| Formula | Symmetry | Case | Functional | Result | experimental value |
|---|---|---|---|---|---|
| orthorhombic C6H4IN3 | Fdd2 | - | r²SCAN+D3(BJ) | CBM effective mass 1.64 m_e | - |
| rhombohedral Zn7Se5Te2 | R3m | - | Stillinger-Weber (force field) | c44 25.06 GPa; νH 0.316; longitudinal sound velocity vl (polycrystalline) 4.718 km/s; vt (polycrystal) 2.448 km/s; θD^el 280.9 K | - |
| tetragonal Cd8S3Se4Te | P4/mmm | - | GGA-PBEsol | formation energy -0.44 eV per atom | - |
| orthorhombic TaCoAg | Cmcm | +0.8% [010] uniaxial strain | r²SCAN | density of states within about 0.2 eV of the Fermi energy 0.572 states/eV per atom; E_strain 0.389 meV/atom; σ (uniaxial, tension positive) 1.184 GPa | - |
| tetragonal LN (LiNbO3) | P4mm | - | HSE | calculated minimum vertical band gap 4.205 eV | LiNbO3 (R3c): smallest direct gap 4.0 eV (single crystal, 298 K, direct transition) |
| cubic LiVPtZn | F-43m | - | PBEsol+DMFT | largest long-lived d-shell local moment in the paramagnetic state 0.194 μ_B; instantaneous d-shell moment (maximum over sites) 2.097 μ_B; m*/m_band 1.306 | - |
| rhombohedral Ta3WCo8 | R3m | in the ferromagnetic phase | optB86b-vdW | density of states within about 0.4 eV of the Fermi energy 1.481 states/eV per atom; DOS spin polarization near EF -2.67 %; maximum site-projected spin moment 0.121 μ_B | - |
| trigonal dititanium carbide (Ti2C) | P-3m1 | - | r²SCAN | density of states within about 0.2 eV of the Fermi energy 0.711 states/eV per atom; average Fermi velocity 2.707 10⁵ m/s; G_VRH 56.81 GPa; Hill-averaged Young's modulus 150.6 GPa; c11 360.9 GPa; c12 67.98 GPa | - |